bare Rh(111), C atom (bonded to O and 2 C, and to Rh of the surface; C-O 1.36 Å, C-C 1.47 to 1.51 Å, C-surface Rh 2.16 Å) of intact adsorbed acetylacetone (enol), coverage 1.01 per nm²
functional: RPBE ΔSCF on r2SCAN+rVV10 geometries
remark: not checked against measurements
core-level C 1s binding-energy shift (relative to C bonded to O and 2 C in gaseous Hacac, 1.25, 1.43 and 1.50 Å from its heavy neighbours, after adding the adsorbate-free surface's work function): -2.48 eV